Q: What does HSE06 give for ordered ZnGa$_{1.5}$Al$_{1.5}$ (Immm) (remark: doubtful: it includes the strain energy of another functional's geometry)?
A: The ΔH$_{f}$ is 0.06 eV per atom.

Task: estimate the r2SCAN result for Y$_{3}$GaSe$_{6}$ (Cmc2$_{1}$) (remark: doubtful).
Answer: harmonic average of the effective mass of holes over crystal directions 0.626 m₀

Task: estimate the HSEsol result for Ga$_{3}$Al$_{3}$PAs$_{5}$ (Pm).
Answer: calculated largest energy gap near the Fermi level 1.930 eV and calculated gap between the highest occupied and lowest unoccupied levels 1.930 eV

Task: estimate the PBEsol result for SrPtIn (P2$_{1}$3).
Answer: mean density of states in a window of roughly ±0.4 eV centred on E$_{F}$ 0.496 states/eV per atom, Hill shear modulus 12.90 GPa, E$_{VRH}$ 35.74 GPa, C$_{11}$ 71.21 GPa, C$_{12}$ 42.68 GPa and C$_{44}$ 12.06 GPa

Task: estimate the r2SCAN result for the (110) TiRu$_{5}$Si$_{4}$ surface (P4/mmm) (slab thickness = 4.2 Å).
Answer: surface energy 2.06 J m-2

Q: What does MACE-MPA-0 (machine-learned potential) give for ScZrFeSiGe (Cm)?
A: The bulk modulus K is 124 GPa.

Q: What does HSE06 give for the (111) face of cesium hexabromouranate(IV) (Fm-3m) (slab thickness = 6.4 Å)?
A: The E$_{vac}$ − E$_{CBM}$ is 3.17 eV.

Q: What does r²SCAN+SOC give for K$_{Ba}$ in Ba$_{2}$HfTaO$_{6}$ (Fm-3m) (1 of 8 replaced)?
A: The mean density of states in a window of roughly ±0.4 eV centred on E$_{F}$ is 0.173 states/eV per atom.

Q: What does r2SCAN give for Cl$_{Se}$ in Zr$_{3}$Se$_{2}$Te$_{4}$ (P-3m1) (1 of 8 replaced)?
A: The mean density of states in a window of roughly ±0.4 eV centred on E$_{F}$ is 0.342 states/eV per atom.

Q: What does HSE06 give for the (110) Ba$_{2}$CaSeO$_{6}$ surface (Fm-3m) (slab thickness = 11.5 Å)?
A: The mean NN distance is 2.025 angstrom, the film thickness t from the outermost nuclear positions is 10.91 angstrom and the min. internuclear distance is 1.713 angstrom.

Q: What does rVV10 give for the (110) L21 ScPd$_{2}$In surface (slab thickness = 4.6 Å)?
A: The surface energy is 1.24 J m-2.

Task: estimate the PBEsol result for Cd$_{i}^{×}$ in Cd$_{4}$HfSnO$_{8}$ (P2/m) (28-atom cell, chemical potentials of the pure elements).
Answer: E$_{f}$ 3.90 eV

Task: estimate the PBEsol result for the (110) surface of Cs5HF4 (I4/m) (13.4 Å film).
Answer: E$_{vac}$ − E$_{CBM}$ 0.63 eV

Q: What does MS0 give for the (100) Fr$_{2}$SnI$_{4}$ surface (I4/mmm) (slab thickness = 15.3 Å)?
A: The E$_{vac}$ − E$_{CBM}$ is 3.38 eV.

Q: What does r2SCAN give for NbNiCuAl (F-43m)?
A: The ΔH$_{f}$ is -0.30 eV per atom.

Q: What does PET-MAD-S 1.6 (machine-learned potential) give for Pt4Bi3SbSe4 (Cm)?
A: The ΔH$_{f}$ is -0.38 eV per atom.